Simulation summary

According to r2SCAN, Ga on Si's site at the C core of the basal 30° Shockley partial in SiC in P63mc (4H polytype, Burgers vector 1/3⟨1-100⟩, line along ⟨11-20⟩, glide plane (0001), core structure: glide set, with its core atoms paired along the line, one defect per 12.3 Å of line) has a nearest-neighbour distance of Ga in the bulk, charge state -1 of 2 Å and a Löwdin charge of Ga in the bulk, charge state -1 of 0.53 e.
According to r2SCAN, the Ga interstitial defect in hydrogenated a-C with 36 at.% H (in the +1 charge state, mean over the most stable site of each cell) (remark: this method missed its lab check; the glass is a bond-switching model) has a nearest-neighbour distance from Ga of 1.71 Å.
At the r2SCAN level, a single interstitial Ga atom in a-AlN (in the +1 charge state, mean over the most stable site of each cell) (remark: this method missed its lab check; a learned potential made the glass) shows a nearest-neighbour distance from Ga of 1.91 Å.
According to r2SCAN, a single interstitial Ga atom in a-SiO2 (in the 0 charge state, mean over the most stable site of each cell) (remark: this method missed its lab check; a learned potential made the glass) has a nearest-neighbour distance from Ga of 2.38 Å.
At the r2SCAN level, Ga on As's site at the As core of the 90° Shockley partial in GaAs in F-43m (Burgers vector 1/6⟨112⟩, line along ⟨110⟩, glide plane (111), core structure: glide set, with the double-period reconstruction, one defect per 16.0 Å of line) shows a nearest-neighbour distance of Ga in the bulk, charge state -1 of 2.38 Å, a Löwdin charge of Ga in the bulk, charge state -1 of -0.25 e and a local magnetic moment of Ga in the bulk host, charge state -1 (Hirshfeld partitioning) of 0.20 μ_B.
According to r2SCAN, an extra Ga atom in amorphous Si3N4 (charge +3, mean over cells' lowest sites) (remark: this method missed its lab check; a learned potential made the glass; the guest binds to a flaw of the glass in some cells) has a nearest-neighbour distance from Ga of 1.88 Å.
According to r2SCAN, a single interstitial Ga atom in a-Si2N2O (in the +1 charge state, mean over the most stable site of each cell) (remark: this method missed its lab check; a learned potential made the glass; the guest binds to a flaw of the glass in some cells) has a nearest-neighbour distance from Ga of 1.99 Å.